GaAl3P2Sb2 (Cm), +2% biaxial strain in the (001) plane by DFT (PBEsol) → volume per atom 25.0 Å³/atom
Cu2SnTe3 (Imm2, #44), at p = 2 GPa by HSE06 hybrid DFT → volume per atom 27.9 Å³/atom